We ran r2SCAN+rVV10 on (001)-oriented polar orthorhombic HfO2 (space group Pca2_1) between short-circuited (0001)-oriented ruthenium electrodes (8 cation planes thick, hcp Ru strained to fit the film, abrupt single-domain model, polarization counted from cubic fluorite, polarized from bottom to top, with one O moved from the film's outermost layer into the electrode at the bottom interface, one per 79 Å², neutral cell) (remark: not checked against measurements; the electrode is strained by up to 6.4%; the moved atom left the layer that it was put in) and found that its defect-induced Bader electron gain of the bottom electrode's own atoms is -0.11, its number of electrons donated by the defect to the top electrode's own atoms (Bader analysis) is 0.04, its Bader charge, displaced O atom is -0.93 e and its distance of the displaced O past the first metallic plane of the electrode is 0.42 Å. When (001)-oriented polar orthorhombic Hf0.5Zr0.5O2 (space group Pca2_1) between short-circuited (110)-oriented molybdenum electrodes (8 cation planes thick, ordered alloy, bcc Mo strained to fit the film, abrupt single-domain model, polarization counted from cubic fluorite, polarized from bottom to top, with one added H atom between cation planes 6 and 7 from the bottom, one per 79 Å², neutral cell) is calculated with r2SCAN+rVV10 (remark: not checked against measurements), the defect-induced Bader electron gain of the bottom electrode's own atoms is 0.04, the number of electrons donated by the defect to the top electrode's own atoms (Bader analysis) is 0.22 and the Bader charge of the added H is 0.60 e.